Simulation summary

- PbGa₂Br₈ [C2/m]: rev-vdW-DF2 formation enthalpy -0.8 eV/atom
- RhPtGa₂ [Fm3̄m]: PBE formation enthalpy -0.5 eV/atom
- Mn(OH)F2 [Imm2]: r2SCAN+U+rVV10 formation enthalpy -2.1 eV/atom
- MnPaF7 [Imma]: r2SCAN+U formation enthalpy -3.6 eV/atom
- Cs₂TlBi [C2/c]: PBE formation enthalpy -0.3 eV/atom
- ThMnCo₄ [Cmmm]: r2SCAN formation enthalpy -0.1 eV/atom
- Pa₃Pt₃Bi₄ [I4̄3d]: r2SCAN formation enthalpy -0.7 eV/atom
- U3CS [C2]: r2SCAN formation enthalpy -0.7 eV/atom
- Li₂Fe₃SbO₈ [P6₃mc]: r2SCAN+U formation enthalpy -1.9 eV/atom
- MgCd2S3 [P-3m1]: r2SCAN+rVV10 formation enthalpy -1.1 eV/atom
- CsRbAu2I6 [Cm]: HSEsol formation enthalpy -0.8 eV/atom
- CsMnBrCl₃ [R3]: r2SCAN+U+rVV10 formation enthalpy -1.6 eV/atom
- Cu₂BH₃S₄ [Cm]: HSEsol formation enthalpy -0.4 eV/atom
- Ta₂Co₄RhIr [P4/mmm]: r2SCAN formation enthalpy -0.3 eV/atom
- MgNiRh2B [P4/mmm]: r2SCAN formation enthalpy -0.4 eV/atom
- CaY₃H₆ [R3̄m]: r2SCAN formation enthalpy -0.7 eV/atom
- Tl₂CuAu₃Se₃ [P2/c]: r2SCAN+rVV10 formation enthalpy -0.2 eV/atom
- Fe₃ScO₆ [Pna2₁]: r2SCAN formation enthalpy -2.2 eV/atom
- MnRuP [P6̄2m]: r2SCAN formation enthalpy -0.7 eV/atom
- VNiB [P6̄2m]: r2SCAN formation enthalpy -0.5 eV/atom
- YBeSi [I4̄m2]: r2SCAN formation enthalpy -0.6 eV/atom
- Cs₂SiP₂ [Ibam]: PBE formation enthalpy -0.5 eV/atom
- LiMnFe₄O₈ [C2/m]: r2SCAN+U formation enthalpy -1.8 eV/atom
- BaPtTe [P63/mmc]: r2SCAN formation enthalpy -1.3 eV/atom